| Compound | Symmetry | Theory | Result |
|---|---|---|---|
| Ba6SbS4 | Cmcm, No. 63 | r2SCAN+rVV10 | mean atoms-in-molecules (AIM) charge on Ba 1.33 e; mean atoms-in-molecules (AIM) charge on Sb -1.90 e; mean atoms-in-molecules (AIM) charge on S -1.48 e |
| ZnNiRhO4 | Imma | r2SCAN+U | mean atoms-in-molecules (AIM) charge on Zn 1.34 e; mean atoms-in-molecules (AIM) charge on Ni 1.36 e; mean atoms-in-molecules (AIM) charge on Rh 1.56 e; mean atoms-in-molecules (AIM) charge on O -1.07 e |